Calculated properties

- an antiparallel bilayer of PtS2 sliding from AbC AcB to AbC BaC stacking, under a vertical pressure of 1 GPa, sites lettered from the bottom, anions in capitals: optB86b-vdW (remark: not checked against measurements; this method probably binds layers somewhat too strongly) sliding activation barrier E_a 33.91 meV per unit cell, activation energy per unit area for layer sliding 3.118 meV/Å²
- MgO, point defect Mn_Mg, charge state +1, S = 2, approximate D4h symmetry: r²SCAN on HSE06 geometries total magnesium spin population 0.02 electrons, total manganese spin population 3.71 electrons, total oxygen spin population 0.27 electrons